First-principles data

Crystal & Space group & Theory & Result \\
\hline
AgHg$_{2}$I$_{5}$ & No. 1 & r²SCAN+rVV10 & mean Bader charge (Ag) 0.34 e; mean Bader charge (Hg) 0.45 e; mean Bader charge (I) -0.25 e \\
AlGe$_{2}$Sr$_{2}$ & No. 12 & DFT (r2SCAN) & mean Bader charge (Sr) 1.33 e; mean Bader charge (Al) 0.75 e; mean Bader charge (Ge) -1.71 e \\
LaRuSn$_{3}$ & No. 223 & DFT (r2SCAN) & mean Bader charge (La) 1.44 e; mean Bader charge (Ru) -0.92 e; mean Bader charge (Sn) -0.17 e \\
CoHf$_{3}$Zr & No. 65 & DFT (r2SCAN) & mean Bader charge (Hf) 0.49 e; mean Bader charge (Zr) 0.62 e; mean Bader charge (Co) -2.09 e \\
Ni$_{2}$O$_{6}$PaY & No. 14 & r²SCAN+U & mean Bader charge (Y) 2.27 e; mean Bader charge (Ni) 1.28 e; mean Bader charge (Pa) 2.95 e; mean Bader charge (O) -1.30 e \\
Ag$_{3}$GaIn$_{4}$Sr$_{2}$ & No. 115 & DFT (r2SCAN) & mean Bader charge (Sr) 1.41 e; mean Bader charge (Ag) -0.70 e; mean Bader charge (In) -0.10 e; mean Bader charge (Ga) -0.32 e \\
La (lanthanum) & No. 191 & DFT (r2SCAN) & mean Bader charge (La) 0.00 e \\
BaPdPuO6 & P-31c & DFT (r2SCAN) & mean Bader charge (Ba) 1.70 e; mean Bader charge (Pd) 1.48 e; mean Bader charge (Pu) 2.64 e; mean Bader charge (O) -0.97 e \\
HfRuTi & No. 38 & DFT (r2SCAN) & mean Bader charge (Hf) 0.88 e; mean Bader charge (Ti) 0.96 e; mean Bader charge (Ru) -1.85 e \\
ZrCu2Al2 & I4/mmm & DFT (r2SCAN) & mean Bader charge (Zr) 1.61 e; mean Bader charge (Cu) -2.21 e; mean Bader charge (Al) 1.40 e \\
MnSb$_{2}$Se$_{6}$Tl$_{2}$ & No. 12 & r²SCAN+rVV10 & mean Bader charge (Tl) 0.55 e; mean Bader charge (Mn) 1.17 e; mean Bader charge (Sb) 1.06 e; mean Bader charge (Se) -0.73 e \\
Ca$_{3}$P$_{2}$Rh & No. 62 & DFT (r2SCAN) & mean Bader charge (Ca) 1.37 e; mean Bader charge (Rh) -0.89 e; mean Bader charge (P) -1.61 e \\
C3H3F3NNaO3S & Pnma & r²SCAN+rVV10 & mean Bader charge (F) -0.67 e \\
NiRuTa$_{6}$ & No. 200 & DFT (r2SCAN) & mean Bader charge (Ta) 0.49 e; mean Bader charge (Ni) -1.15 e; mean Bader charge (Ru) -1.82 e \\
Ag$_{3}$Y$_{2}$Zn & No. 25 & DFT (r2SCAN) & mean Bader charge (Y) 1.66 e; mean Bader charge (Ag) -0.93 e; mean Bader charge (Zn) -0.53 e \\
GeS$_{4}$Sn$_{2}$ & No. 8 & r²SCAN+rVV10 & mean Bader charge (Sn) 1.07 e; mean Bader charge (Ge) 1.41 e; mean Bader charge (S) -0.89 e \\